Calculations on C migration at Pd(100) (toward the bulk) (1.6 C atoms per nm², from the lowest-energy adsorption site to the lowest-energy subsurface site at depth ≤ 2.15 Å) with BEEF-vdW on rescaled rev-vdW-DF2 geometries yield a ZPE-uncorrected overall barrier of 1.17 eV.
Calculations on outward N diffusion at IrSi(011) (Si-terminated) (axes b < a < c, 1.3 N atoms/nm², from its most stable site up to 2.15 Å deep to that on the surface) with r²SCAN+rVV10 on rescaled rev-vdW-DF2 geometries (remark: not checked against measurements; a whole plane shifted sideways, so it may depend on the slab's size) yield a ZPE-uncorrected overall barrier of 0.85 eV.